Computed values

r²SCAN run on Te3Tl2 [C2/c, monoclinic], (10-1) facet finished: surface energy σ = 0.16 J/m²
r²SCAN run on LiMn3O6 [Cm] finished: formation enthalpy = -2.10 eV/atom
the study of a defect in DD-RSH-CAM (with r2SCAN+rVV10's lattice and size correction) run on C6H4B2N2SeCl6 [C2/c], S on Cl's site finished: E_C − E_D (DD-RSH-CAM) = 2.29 eV, defect acceptor level above the VBM (DD-RSH-CAM) = 2.97 eV, DD-RSH-CAM energy separation between the deepest defect level and the nearer of the VBM and CBM = 1.80 eV
HSE run on B2O6PbSn [R-3, rhombohedral] finished: calculated minimum direct band gap = 5.62 eV, D_calc = 6.05 g/cm^3, decomposition energy ΔE_d (compound minus competing phases) = 0 meV atom⁻¹
r²SCAN run on AsTa [I41md, tetragonal] finished: bulk modulus K = 188 GPa
r²SCAN run on Co2Er2Sn [Immm, orthorhombic] finished: volume = 19.4 Å3/atom
GGA-PBEsol run on CoScSi [P-62m, hexagonal] finished: formation enthalpy = -0.82 eV/atom
r²SCAN run on Ag2CdSc2Zr [P4/mmm, tetragonal] (remark: the magnetic order is undecided) finished: net spin moment = 0.00 μB per atom
r2SCAN+rVV10 run on Cd2HgSeTe2 [I-4m2, tetragonal] finished: modulus of rigidity (G) = 14 GPa, tensile modulus = 37 GPa
r²SCAN run on IO5Pr [C2/c, monoclinic] (remark: 4f moments left out) finished: net spin moment = 0.00 μB per atom
HSE run on Bi2O2Te [I4/mmm, tetragonal] finished: calculated minimum direct band gap = 1.72 eV
DFT-LDA run on N6Zr5 [C2/m, monoclinic] finished: net spin moment = 0.00 μB per atom
HSE run on NY [F-43m, cubic] finished: calculated band gap = 3.06 eV; vs observed: NY (Fm-3m): band gap = 1.5 eV
r2SCAN+rVV10, without spin-orbit coupling, averaged at 300 K, over all directions run on Ba2HSb [R-3m, rhombohedral] finished: avg. m_h* = 0.32 mₑ
r2SCAN+rVV10 run on SeSi [Pmma, orthorhombic] finished: D_calc = 3.35 g/cm^3, decomposition energy ΔE_d (compound minus competing phases) = 68 meV atom⁻¹, cohesive energy = 4.07 eV/atom
HSE06+D3 run on AlSbTeZn [Pmn21, orthorhombic] finished: calculated minimum direct band gap = 2.16 eV, calculated band gap with SOC = 1.92 eV, D_calc = 5.10 g/cm^3, decomposition energy ΔE_d (compound minus competing phases) = 12 meV atom⁻¹